First-principles data

| Compound | Symmetry | System | Theory | Shortest C-Ta interatomic distance [angstrom] |
|---|---|---|---|---|
| ditantalum nitride (Ta2N) | P-31m, No. 162 | C_i center, other low-energy geometry: C_N with the ejected host N off-lattice, C–Ta coordination number 6, C offset 0.04 Å from the nearest ideal N site | r²SCAN | 2.15 |